Simulation summary

At the DFT-PBEsol level, Ag5Se2S (Imm2) (remark: without LO-TO splitting) shows a highest phonon wavenumber at q = 0 (without LO–TO splitting) of 255 1/cm.
According to hybrid DFT (HSE06), the (10$\bar{1}$0) surface plane of SrAu$_{2}$AgZn$_{2}$ (P$\bar{3}$m1, trigonal) (11.6 Å thick film) has a workfunction of 3.85 eV.
According to DFT-PBEsol, the (010) surface plane of La$_{3}$Mn$_{2}$N$_{5}$ (Immm, orthorhombic) (7.5 Å thick film) (remark: not the ground state) has a workfunction of 2.98 eV.
At the hybrid DFT (HSE06) level, AlIn5Sb6 (P31m) shows an electron effective mass m* of 0.04 m_e.
At the hybrid DFT (HSE06) level, a (110) thin film of Ir$_{2}$CoGe$_{4}$ (around 10 Å in thickness, indices relative to the ordered structure's axes, outermost Ge exchanged for Al) shows a calculated energy band gap of 0.00 eV.
According to hybrid DFT (HSE06), a (110) thin film of NiFe (approximately 10 Å thick, {110} in cubic notation, with manganese replacing the outermost iron) (remark: doubtful: the cells may be in different spin or electronic states, so their differences needn't come from the stated change) has a total magnetic moment per atom of 2.02 μB per atom.
At the PBEsol+SOC level, a (001) thin film of HfAg (about 13 Å thick, with zirconium in place of the outermost hafnium) shows a density of states N(E) averaged over approximately E$_{F}$ ± 0.2 eV of 0.999 states/eV per atom.
At the rVV10 level, a 2D sheet of InSbSe$_{3}$ (P3m1, trigonal) (3 layers thick) (remark: doubtful) shows an E$_{vac}$ − E$_{CBM}$ of 4.75 eV.
At the hybrid DFT (HSE06) level, an iron atom occupying a tantalum lattice site in TaSi$_{2}$ (P3$_{1}$12, trigonal) (sublattice concentration 1/9) shows a ΔE$_{sub}$ of 3.34 eV.
According to DFT-PBEsol, a neutral La-on-Y antisite in LaY2Ga6 (P-31m) (27-atom cell, from the pure elements) has a formation enthalpy of 0.05 eV.
According to DFT (LDA), Y$_{2}$Pd$_{2}$Cu$_{3}$ (C2/m, monoclinic) has a density of states N(E) averaged over approximately E$_{F}$ ± 0.2 eV of 0.488 states/eV per atom.
According to DFT (r2SCAN), CaPtSi (P2$_{1}$/c, monoclinic) has a mean atomic volume of 19.9 Å³ per atom.